Computed values

formula & space group & theory & result \\
\hline
In3Dy2NdSe6 & C2/m, no. 12 & r²SCAN+rVV10 shifted to the HSE06 gap & refractive index at 589 nm (along b) 3.30; refractive index at 589 nm (along a) 3.30; refractive index at 589 nm (perpendicular to the ab plane) 3.69 \\
C38H34Br2P2Pd & P-1 & r²SCAN+rVV10 shifted to the HSE06 gap & refractive index at 589 nm (at 39° from b) 1.91; refractive index at 589 nm (at 29° from c) 1.92; refractive index at 589 nm (at 49° from a) 1.95 \\